r2SCAN meta-GGA run on Ge3H, freestanding sheet, with Br for the outermost H finished: ionisation energy = 5.63 eV